r2SCAN ΔSCF on r2SCAN+rVV10 geometries run on bare Ta(110) surface, surface Ta atom (bonded to H and 10 Ta; level with the adsorbate-free surface's top heavy atom) beside reacted SiMe2(NMe2)2 (split into C4H12NSi (on Ta), C2H5N (on Ta) and H (on Ta)), surface concentration Γ = 0.81 nm⁻² (remark: its lab check passed, but had no case like this; other products may be lower) finished: Ta 4f7/2 binding energy (referenced to the Fermi level, calibrated to one measured line) = 21.91 eV, binding energy offset of the tantalum 4f7/2 photoemission peak from the substrate's own peak = 0.35 eV, initial-state Ta 4f7/2 chemical shift referenced to the substrate signal = 0.44 eV, final-state relaxation term in BE(Ta 4f7/2) − BE(substrate Ta 4f7/2) = -0.09 eV
r2SCAN ΔSCF on r2SCAN+rVV10 geometries run on distorted cubic TaN(100) without adsorbates, surface Ta atom (bonded to 5 N, and to Cl and Ta of the adsorbate; 0.5 Å below the adsorbate-free surface's top heavy atom; one of 2 alike) beside intact adsorbed TaCl5, surface concentration Γ = 0.65 nm⁻² (remark: its lab check passed, but had no case like this; the thin slab distorts; the surface is metastable, as it has a lower form; the slab is probably too thin, so it may be 0.4 eV off; its calibration, in a metal, may not carry over) finished: Ta 4f7/2 binding energy (referenced to the Fermi level, calibrated to one measured line) = 23.86 eV